Task: estimate the SCAN result for ordered Ta0.5Nb0.5Te4 [#89] (remark: doubtful: the cell and its end members may not have kept one structure).
Answer: formation energy referenced to the P4/mcc phases of TaTe4 and NbTe4 -0.785 meV atom⁻¹